Q: What does DFT-r2SCAN give for BeHg$_{4}$Se$_{3}$S$_{2}$ (Imm2) (at 1 GPa)?
A: The longest S–neighbour distance in the first coordination sphere is 2.551 Å and the volume change is -1.649 %.

Task: estimate the DFT-r2SCAN result for Pb3SnS4 (Cmmm) (at 3 GPa).
Answer: longest S–neighbour distance in the first coordination sphere 2.957 Å and volume change -4.809 %

Q: What does r2SCAN+rVV10 give for NbSn$_{3}$S$_{2}$Se$_{6}$ (P2/m) (-0.5% uniaxial strain along [001])?
A: The longest S–neighbour distance in the first coordination sphere is 2.611 Å and the average strain perpendicular to the loading direction is 0.154 %.

Q: What does HSE06+D3 give for C$_{16}$H$_{16}$N$_{2}$S$_{4}$ (P$\bar{1}$) (at 2 GPa)?
A: The longest S–neighbour distance in the first coordination sphere is 1.781 Å and the volume change is -12.18 %.

Q: What does DFT-r2SCAN give for ordered Cd$_{0.25}$Hg$_{0.75}$S$_{0.25}$Te$_{0.75}$ (Amm2) (+1% biaxial strain in the (001) plane)?
A: The longest S–neighbour distance in the first coordination sphere is 2.650 Å and the out-of-plane strain ε$_{⊥}$ for the (001) orientation is -1.465 %.

Q: What does DFT-r2SCAN give for SrSbS$_{4}$ (P$\bar{1}$) (-1.5% biaxial strain in the (001) plane)?
A: The longest S–neighbour distance in the first coordination sphere is 2.788 Å and the out-of-plane strain ε$_{⊥}$ for the (001) orientation is 0.936 %.

Q: What does r2SCAN+D3(BJ) give for S$_{8}$O (Pca2$_{1}$) (at 2 GPa)?
A: The longest S–neighbour distance in the first coordination sphere is 2.212 Å and the volume change is -10.98 %.

Task: estimate the r2SCAN+D3(BJ) result for TaW2ReS8 (Cm) (uniaxial [001] strain of +2%).
Answer: longest S–neighbour distance in the first coordination sphere 2.457 Å and average strain perpendicular to the loading direction -0.357 %